We ran r2SCAN+rVV10 on pseudomorphic tungsten on tantalum (110) (2 monolayers) and found that its work function is 4.78 eV, its shortest distance from the first layer to substrate Ta is 2.79 Å, its Bader charge per atom of the first layer is -0.18 e, its magnitude of the top layer's Hirshfeld spin moment per atom is 0.00 μB and its top layer's d-band centre relative to the Fermi level is 0.23 eV. When pseudomorphic copper on platinum (110) (1 ML coverage) is calculated with r2SCAN+rVV10 (remark: the slab's magnetism may be an artefact), the work function is 4.77 eV, the shortest distance from the first layer to substrate Pt is 2.51 Å, the Bader charge per atom of the first layer is 0.33 e, the magnitude of the top layer's Hirshfeld spin moment per atom is 0.00 μB and the top layer's d-band centre relative to the Fermi level is -1.96 eV. We ran rev-vdW-DF2 on an atomic F adlayer on N-terminated ε-TaN(10-11) (periodic surface cell of 1.12 square nanometres) and found that its work function (0.9 per nm²) is 4.61 eV, its mean Bader charge per adsorbate (0.9 per nm²) is -0.68 e, its work function (3.6 per nm²) is 5.53 eV, its mean Bader charge per adsorbate (3.6 per nm²) is -0.66 e, its work function (7.1 per nm²) is 6.27 eV and its mean Bader charge per adsorbate (7.1 per nm²) is -0.67 e. We ran RPBE//r2SCAN+rVV10 on iridium (111) surface, bare before adsorption, with 15.7 × 10¹⁴ N atoms/cm² adsorbed (in-plane supercell area: 0.76 nm2) (remark: a rebuilt layer, which a real surface needn't reach; r2SCAN+rVV10 missed its lab check on level shifts) and found that its work function is 5.63 eV and its change in work function from the unmodified surface is 0.28 eV. We ran r2SCAN+rVV10 on an inhibitor layer of phenylphosphonic acid (bound by PhPO3H2 → PC6H6O3* + ½ H2) on clean ruthenium (0001) surface (lateral cell area 1.57 nm², 0.6 molecules per square nanometre) and found that its work function is 4.39 eV. When initially bare Pt(111), after adsorbing 1.2 Cl per nm² (0.80 nm² cell) is calculated with rev-vdW-DF2//r2SCAN+rVV10 (remark: r2SCAN+rVV10 missed its lab check on level shifts; r2SCAN+rVV10's magnetism here may be an artefact), the work function is 5.71 eV and the change in work function from the unmodified surface is -0.22 eV. When the clean (111) surface of rhodium (in-plane supercell area: 0.75 nm2) is calculated with r2SCAN+rVV10 (remark: r2SCAN+rVV10's magnetism here may be an artefact), the work function is 5.24 eV. We ran rev-vdW-DF2 on SiF/NbSi$_2$(10-12) adlayer system with Si termination (periodic surface cell of 1.53 square nanometres) (remark: the surface itself rearranges) and found that its work function (5.9 per nm²) is 5.94 eV and its mean Bader charge per adsorbate (5.9 per nm²) is -0.17 e. We ran rev-vdW-DF2 on an acac overlayer on the (111) face of molybdenum (1.55 nm² cell, acac: acetylacetonate) (remark: a forced packing, past saturation) and found that its work function (4.5 per nm²) is 3.63 eV and its mean Bader charge per adsorbate (4.5 per nm²) is -1.08 e. We ran rev-vdW-DF2 on CHC adsorbed on N/Ti-terminated TiN(100) (periodic surface cell of 1.07 square nanometres) (remark: at best metastable in rev-vdW-DF2) and found that its work function (10.2 per nm²) is 3.80 eV and its mean Bader charge per adsorbate (10.2 per nm²) is -0.50 e. We ran r2SCAN+rVV10 on a hafnium film strained to the in-plane lattice constant of bare TaC(100) (3 monolayers) and found that its work function is 4.20 eV, its shortest distance from the first layer to substrate C is 2.26 Å, its Bader charge per atom of the first layer is 0.44 e, its magnitude of the top layer's Hirshfeld spin moment per atom is 0.53 μB and its top layer's d-band centre relative to the Fermi level is 1.75 eV. When an adlayer of Cp on Si-terminated HfSi(210) (axes b < c < a) (periodic surface cell of 2.14 square nanometres) is calculated with rev-vdW-DF2, the work function (0.5 per nm²) is 4.26 eV, the mean Bader charge per adsorbate (0.5 per nm²) is -0.51 e, the work function (0.9 per nm²) is 4.14 eV, the mean Bader charge per adsorbate (0.9 per nm²) is -0.52 e, the work function (1.4 per nm²) is 4.08 eV and the mean Bader charge per adsorbate (1.4 per nm²) is -0.53 e. We ran rev-vdW-DF2 on an adlayer of N(CH3)2 on Si-terminated NiSi2(111) (1.15 nm² cell) and found that its work function (6.1 per nm²) is 3.47 eV and its mean Bader charge per adsorbate (6.1 per nm²) is -0.74 e. We ran rev-vdW-DF2 on an adlayer of RuCp on Ru/Si-terminated CsCl-type RuSi(110) (periodic surface cell of 1.7 square nanometres) (remark: a forced packing, past saturation) and found that its work function (4.7 per nm²) is 3.92 eV and its mean Bader charge per adsorbate (4.7 per nm²) is -0.22 e. We ran rev-vdW-DF2 on CHC adsorbed on Ni/Si-terminated NiSi(111) (periodic surface cell of 1.16 square nanometres) (remark: the surface itself rearranges) and found that its work function (2.6 per nm²) is 4.60 eV, its mean Bader charge per adsorbate (2.6 per nm²) is -2.30 e, its work function (4.3 per nm²) is 4.29 eV, its mean Bader charge per adsorbate (4.3 per nm²) is -2.27 e, its work function (5.2 per nm²) is 4.13 eV and its mean Bader charge per adsorbate (5.2 per nm²) is -2.16 e. When NH$_3$ adsorbed on Co/Si-terminated CoSi$_2$(110) (periodic surface cell of 1.21 square nanometres) is calculated with rev-vdW-DF2 (remark: at best metastable in rev-vdW-DF2; the program warned about an electronic state), the work function (6.6 per nm²) is 2.44 eV and the mean Bader charge per adsorbate (6.6 per nm²) is -0.08 e.